DFT results

Randomly distributed O interstitials in AlNi3 (Pm-3m) (concentration of 12.0 per 100 lattice sites, magnetic moments initialized parallel, no lattice vibrations, isotropic average) was studied in LDA + Kubo-Greenwood on PBEsol geometries (remark: not checked against measurements; any ferromagnetism of this host is weak, and may not be real), where its residual electrical resistivity of the up-spin subband alone (initial moments taken as spin up) equals 290 μΩ cm and its spin-resolved residual resistivity for spin opposite to the starting magnetization equals 270 μΩ cm.